Crystal & System & Functional & Remark & Core-level Cu 2p3/2 binding energy (from the Fermi level, calibrated to one measured line) [eV] & Core-level Cu 2p3/2 binding-energy shift (relative to the substrate's own line) [eV] \\
\hline
bare Cu(111) & surface Cu atom (bonded to 9 Cu, and to P of the adsorbate; level with the adsorbate-free surface's top heavy atom) beside reacted POCl3 (split into Cl2OP (on Cu) and Cl (on Cu)), coverage 1.14 per nm² & RPBE ΔSCF on r2SCAN+rVV10 geometries & its lab check passed, but had no case like this; other products may be lower & 933.18 & 0.37 \\